| Compound | System | Theory | Remark | Molecular adsorption energy, E(surface + molecule) − E(surface) − E(molecule) [eV] |
|---|---|---|---|---|
| a-SiO2 (4.1 OH/nm²) | bis(hexafluoroacetylacetonato)copper adsorbed on a full inhibitor layer of (dimethylamino)trimethylsilane (bound by SiMe3(NMe2) + H* → SiC3H9* + C2H7N; 2.8 per nm²), surface cell area 1.45 nm² | rev-vdW-DF2//r2SCAN+rVV10 | not checked against measurements; crowded by its periodic images; one patch of a glass that a learned potential made; the slab has a lower form | -0.69 |
| bare W(110) surface | tetrakis(ethylmethylamido)hafnium adsorbed on a full inhibitor layer of aniline (bound by aniline → C6H6N* + ½ H2; 2.7 per nm²), surface cell area 1.48 nm² | r2SCAN+rVV10 | not checked against measurements | -1.03 |
| bare Cu(111) surface | bis(cyclopentadienyl)nickel adsorbed, surface cell area 0.88 nm² | rev-vdW-DF2//r2SCAN+rVV10 | this method missed its lab check on desorption | -0.81 |
| clean amorphous HfO2 | tetrakis(dimethylamido)hafnium adsorbed on a full inhibitor layer of butanethiol (bound by BuSH → C4H9S* + H*; 0.8 per nm²), surface cell area 1.19 nm² | r2SCAN+rVV10 | not checked against measurements; one patch of a glass that a learned potential made | -3.26 |
| a-Al2O3 (F coverage: 7.2 nm⁻²) | bis(ethylcyclopentadienyl)ruthenium adsorbed on a full inhibitor layer of (dimethylamino)trimethylsilane (bound by SiMe3(NMe2) → SiMe3(NMe2)*; 0.9 per nm²), surface cell area 1.11 nm² | rev-vdW-DF2//r2SCAN+rVV10 | not checked against measurements; crowded by its periodic images; one patch of a glass that a learned potential made; the slab has a lower form | -0.99 |
| bare Ru(10-10) surface | tetrakis(dimethylamido)hafnium adsorbed on a full inhibitor layer of aniline (bound by aniline → C6H6N* + ½ H2; 3.3 per nm²), surface cell area 0.92 nm² | rev-vdW-DF2//r2SCAN+rVV10 | not checked against measurements; crowded by its periodic images; its electronic state is in doubt; r2SCAN+rVV10's magnetism here may be an artefact | -0.87 |
| bare Mo(110) surface | MoO2Cl2 adsorbed on a full inhibitor layer of butanethiol (bound by BuSH → C4H9S* + ½ H2; 5.9 per nm²), less one molecule per cell,, surface cell area 1.54 nm² | r2SCAN+rVV10 | not checked against measurements; it binds more strongly between the inhibitors; the adsorbed precursor is ionized, so this holds only at about one per cell | -1.08 |
| bare TiN(100) | (cyclopentadienyl)indium adsorbed on a full inhibitor layer of butanethiol (bound by BuSH → C4H9S* + ½ H2; 5.6 per nm²), 1.78 nm² cell | r2SCAN+rVV10 | not checked against measurements; the reference layer relaxed to a lower form | -0.27 |
| Si0.5Ge0.5(100), with OH on each dimer's Si and H on its Ge, on alternate sides of the row | tricarbonyl(trimethylenemethane)ruthenium adsorbed on a full inhibitor layer of (dimethylamino)trimethylsilane (bound by SiMe3(NMe2) + H* → SiC3H9* + C2H7N; 3.3 per nm²), less one molecule per cell,, 1.22 nm² cell | rev-vdW-DF2//r2SCAN+rVV10 | not checked against measurements; one random arrangement of the alloy | -0.46 |
| (0001) facet of wurtzite-type ZnO bearing 5.6 bridging hydroxyl (OH) groups per square nanometer | (cyclopentadienyl)tris(dimethylamido)hafnium adsorbed, surface cell area 1.08 nm² | rev-vdW-DF2//r2SCAN+rVV10 | not checked against measurements; a lower, reacted state exists; includes a rearrangement of the surface; the adsorbed molecule has a nearly broken bond; the polar slab has an unscreened field | -1.85 |
| hydrogen-terminated silicon (110) surface with one H atom on each topmost Si | Ge2H6 adsorbed, surface cell area 1.25 nm² | ωB97M-V//r2SCAN+rVV10 | not checked against measurements | -0.32 |
| a-Si3N4 with an areal density of 4.3 per nm² for NH2 and 4.3 per nm² for NH | tricarbonyl(trimethylenemethane)ruthenium adsorbed on a full inhibitor layer of pinacolborane (bound by HBpin + H* → BC6H12O2* + H2; 1.7 per nm²), surface cell area 1.16 nm² | ωB97M-V//r2SCAN+rVV10 | not checked against measurements; one patch of a glass that a learned potential made; the slab has a lower form | -0.64 |
| clean (001) surface of C54-type TiSi2 | MoO2Cl2 adsorbed on a full inhibitor layer of butylphosphonic acid (bound by BuPO3H2 → PC4H10O3* + H*; 3.8 per nm²), less one molecule per cell,, surface cell area 1.57 nm² | r2SCAN+rVV10 | not checked against measurements; includes a rearrangement of the surface; the slab has a lower form | -1.57 |
| amorphous WO3 slab with a surface OH density of 4.1 per nm², modeling the native oxide on tungsten | tricarbonyl(1,3-cyclohexadiene)ruthenium adsorbed, surface cell area 1.46 nm² | rev-vdW-DF2//r2SCAN+rVV10 | not checked against measurements; one patch of a glass that a learned potential made | -0.64 |